{"compound": "orthorhombic CdBi2", "space_group": "Pnnm", "method": "r²SCAN+rVV10", "magnetic moment per atom [Bohr magnetons per atom]": 0.00}
{"compound": "monoclinic gadolinium pyrosilicate", "space_group": "P2_1/c", "method": "r2SCAN", "remark": "the magnetic order is undecided", "magnetic moment per atom [Bohr magnetons per atom]": 0.00}
{"compound": "orthorhombic LaZn3As3", "space_group": "Pnma", "method": "r²SCAN+rVV10", "magnetic moment per atom [Bohr magnetons per atom]": 0.00}
{"compound": "orthorhombic CrOF", "space_group": "Pmn2_1", "method": "r²SCAN+U", "magnetic moment per atom [Bohr magnetons per atom]": 0.00}